Calculated properties

When the step MoI4* + Al* → MoI3* + AlI* on Mo(110) with a preadsorbed Al coverage of 14.3 nm⁻² (slab cell with a surface area of 1.12 nm²) is calculated with harmonic transition-state theory on optB88-vdW//rev-vdW-DF2 (remark: the same calculation in rev-vdW-DF2 missed its lab check on clean surfaces' barriers; may be too fast, as any rise to the separated fragments isn't counted), the 200 °C forward rate constant per site at unit coverages, log10(k/s⁻¹) is 6.8, the 300 °C forward rate constant per site at unit coverages, log10(k/s⁻¹) is 7.8 and the 400 °C forward rate constant per site at unit coverages, log10(k/s⁻¹) is 8.5.